DFT results

Q: What does PBEsol at r2SCAN's lattice give for N on the Si site in β-N4Si3 (charge state +2, Cs symmetry)?
A: The average N–N bond length over 3 bonds to the defect N is 1.359 angstrom.